{"compound": "anatase TiO₂ (101) (bulk I41/amd, free-standing slab, 4 cation layers)", "system": "p(2×1), both faces with 1 O replaced by 2 Cl apiece, per 39 Å² cell", "method": "one-shot HSE06 on r2SCAN+rVV10 orbitals and geometries", "remark": "not checked against measurements; one-shot gaps come out too wide in this compound; the k-mesh can miss a band edge", "electron affinity (from the bulk band edge, mean of both faces) [eV]": 5.44}
{"compound": "short-circuited TiN(111)/ZrO₂(001)/TiN(111) capacitor with a polar Pca2_1 film and Ti-terminated electrodes", "system": "8 cation planes thick, rock-salt TiN strained to fit the film, abrupt single-domain model, polarization counted from cubic fluorite, with 1/2 N added for each outermost cation at its top interface, polarized toward the top interface", "method": "RPBE on r2SCAN+rVV10 geometries", "remark": "not checked against measurements; includes any change in the interface's reconstruction", "energy change from the stoichiometric interface (relative to N2 at 0 K, uncorrected) [eV per N added]": -3.24}
{"compound": "sinoite (Si₂N₂O)", "system": "Al–B complex (Al_Si–B_Si), charge +1, spin 3/2, about C1 symmetry, nucleus: N with 1 B at 1.66 Å and 2 Si at 1.81 to 1.82 Å, 2.58 Å from the atom with the most spin", "method": "r2SCAN on HSE06 geometries", "quadrupole coupling eQVzz/h of ¹⁴N [MHz]": 2.94, "net spin on the atom (in its Voronoi cell) [electrons]": 0.699}
{"compound": "MoCl₄* on CH₃-precovered Si-terminated t-MoSi₂(112) (6.5 CH₃ per nm²)", "system": "periodic surface cell of 1.24 square nanometres", "method": "rev-vdW-DF2", "remark": "the surface itself rearranges; the layer rearranges into a higher form than its reference, and a lower one may exist; the layer has a lower arrangement that the search missed; may include a further rebuilding of the surface", "net Bader charge on the adsorbate [e]": -1.24, "work function change on adsorption [eV]": 0.86, "highest harmonic wavenumber of the adsorbate [cm-1]": 318}